Compound & Space group & Case & Theory & Seebeck coefficient at 600 K (doping 1e+18 per cm³) [μV/K] & Seebeck coefficient at 600 K (doping 1e+19 per cm³) [μV/K] & Seebeck coefficient at 600 K (doping 1e+20 per cm³) [μV/K] & Seebeck coefficient at 600 K (doping 1e+21 per cm³) [μV/K] \\
\hline
rhombohedral NaNbO$_3$ & #161 & positive charge carriers (holes) & HSE06 + SOC & 868 & 669 & 471 & 272 \\